O replacing N in the TiN(001) / a-HfO₂ / TiN(001) stack with 5.2 O atoms per nm² in excess, outermost electrode layer at interface 1, site coordinated by 1 Hf + 5 Ti, 8.6×10¹³ cm⁻² | PBEsol (remark: one site in one model; only its sign was checked against measurements) | Δφbn (positive if EWF rises) -0.08 eV